DFT results

compound	symmetry	theory	maximum local moment m_max [μ_B]	volume magnetization μ0M [T]	energy by which FM order is favored over the best competing order [meV per magnetic atom]
hexagonal Cs2Co2O5	P6_3	r2SCAN+U	2.79	0.00	-441